r2SCAN+rVV10 predicts that BaAg₂VSe₃S(100) surface (P1, No. 1) (outermost layer Ba, subsurface S) has a work function of 1.81 eV. DFT-r2SCAN predicts that the (20-1) surface of Sc2Cu2Zn3 (C2/m) (ending in Sc over Sc) has a work function of 3.08 eV.